First-principles data

formula, system, functional, remark, result
reaction Ti(N(CH3)2)Cl2* → Ti(N(CH3)2)Cl* + Cl* on Si-terminated C49-TiSi2(021) (axes a < c < b), -, harmonic transition-state theory on r2SCAN+rVV10//rev-vdW-DF2, the same calculation in rev-vdW-DF2 missed its lab check on barriers, "log10 k_fwd (s⁻¹) at 200 °C 10.7; log10 k_fwd (s⁻¹) at 300 °C 10.9; log10 k_fwd (s⁻¹) at 400 °C 11.1; log10 of the reverse rate constant in s⁻¹ at 300 °C, per site at unit coverages 5.8"
the reaction CH3NH2* → CH3* + NH2* on Al/Cu-terminated θ-CuAl2(101), -, harmonic transition-state theory on r2SCAN+rVV10//rev-vdW-DF2, the same calculation in rev-vdW-DF2 missed its lab check on barriers, "log10 k_fwd (s⁻¹) at 200 °C -5.0; log10 k_fwd (s⁻¹) at 300 °C -1.9; log10 k_fwd (s⁻¹) at 400 °C 0.3; log10 of the reverse rate constant in s⁻¹ at 300 °C, per site at unit coverages -11.0; log10 of the fraction of gas-phase collisions with the surface that lead to reaction at 300 °C -8.1"
the reaction Ir(hfac)(CO)2* → Ir(CO)2* + hfac* on Ir(111) precovered with 6.2 CH3 per nm², "1.61 nm² cell, hfac: hexafluoroacetylacetonate", harmonic transition-state theory on optB88-vdW//rev-vdW-DF2, "the same calculation in rev-vdW-DF2 missed its lab check on clean surfaces' barriers; the barrier may be too high, as the path starts above the reactants' lowest state; may be too fast, as any rise to the separated fragments isn't counted", "log10 k_fwd (s⁻¹) at 200 °C -10.1; log10 k_fwd (s⁻¹) at 300 °C -6.1; log10 k_fwd (s⁻¹) at 400 °C -3.2; log10 γ (reaction probability per gas-phase collision with the surface, no blocking by the layer, 300 °C) -10.1"
the reaction HfCp2Cl* → HfCpCl* + (Cp)* on Hf/N-terminated HfN(100), -, harmonic transition-state theory on optB88-vdW//rev-vdW-DF2, the same calculation in rev-vdW-DF2 missed its lab check on barriers, "log10 k_fwd (s⁻¹) at 200 °C 11.8; log10 k_fwd (s⁻¹) at 300 °C 12.0; log10 k_fwd (s⁻¹) at 400 °C 12.1; log10 of the reverse rate constant in s⁻¹ at 300 °C, per site at unit coverages 7.6"